phonons alone in r²SCAN, at 300 K run on Ca3RhPt2Cd3 in P-62m finished: mean free path of electrons at 300 K in r2SCAN = 18.1 nm